{"compound": "Ba2 Hf1 O12 Sc4 Zr1", "space_group": "Pm, No. 6", "system": "P = 4 GPa", "method": "DFT-PBEsol", "volume [Å3/atom]": 12.2}
{"compound": "1T-CoTe2", "method": "DFT (LDA)", "formation enthalpy [eV atom⁻¹]": -0.20, "observed": "CoTe2 (Pnnm): formation enthalpy -19.5 kcal/mol (measured at 603-723 K, corrected to 298 K with estimated heat capacity change, emf cell)"}
{"compound": "Mg1 Pd1", "space_group": "Pm-3m, No. 221", "system": "at the lattice parameters of MgAg", "method": "DFT-r2SCAN", "remark": "without LO-TO splitting", "top zone-centre optical mode [1/cm]": 184}
{"compound": "Co2 Ga1 Ti1", "space_group": "P4/mmm, No. 123", "method": "MACE-MPA-0 (machine-learned potential)", "C44 [GPa]": 96.71, "Poisson's ratio (Hill)": 0.313, "longitudinal wave speed c_L in a polycrystal [km/s]": 5.879, "polycrystalline shear wave velocity [km/s]": 3.066, "θ_D from the mean sound velocity [K]": 440.8}